DFT results

We ran HSE06 on r2SCAN geometries on Pmc21 MgZnO2 doped with 2.6×10^21 cm^-3 Hf on Mg sites (12.5% substitution) (ordered alloy, periodic array of neutral dopants, at the undoped r2SCAN lattice, site symmetry m, no spin-orbit coupling) (remark: not checked against measurements; the host is distorted throughout the cell) and found that its calculated first moment of the lowest in-gap impurity band above the VBM is 0.12 eV, its calculated E_IB,bottom − E_V for the lowest impurity band in the gap is 0.02 eV, its calculated E_IB,top − E_VBM for the lowest in-gap impurity band is 0.20 eV, its lowest in-gap IB filling is 100 %, its percentage of the lowest impurity band in the gap residing on Hf is 0.0 % and its share on Hf's neighbours of the lowest impurity band in the gap is 3 %.